[HSE] (NS₂)(AsF₆) (C2/m, #12): theoretical min. direct gap = 3.34 eV
[r²SCAN] lanarkite-type Pb₂MoO₅: mass per unit volume = 7.01 g/cc, decomposition energy (negative if stable) = -4 meV atom⁻¹, cohesive energy of the solid = 4.98 eV atom⁻¹; vs observed: density = 7.1 g/cm³ (single crystal)
[r²SCAN] CaLaAlHfO6 (P21): theoretical energy gap = 5.24 eV
[r2SCANh] Ga₁₃Al₁₄Ge₂As₂₇ (R3, #146): mean atomic volume = 22.7 Å³/atom